La1 Ru1 Si3 (#107) by DFT-r2SCAN => E_form -0.73 eV per atom
palmierite-type Sr3V2O8 by r2SCAN+rVV10 => E_form -3.18 eV per atom
Y3Ir3Zn (Cmcm) by DFT-r2SCAN => E_form -0.84 eV per atom
Cu1 Mg1 Sb1 (#62) by DFT-r2SCAN => E_form -0.25 eV per atom
Ta6IrAu (Pm-3) by DFT-r2SCAN => E_form -0.30 eV per atom
Ba2O(SO4) (C2/m) by r2SCAN0 => E_form -2.54 eV per atom
Ce1 O7 Pa2 (#71) by r2SCAN+rVV10 => E_form -3.73 eV per atom
Lu2 N1 Zn1 (#63) by DFT-r2SCAN => E_form -1.11 eV per atom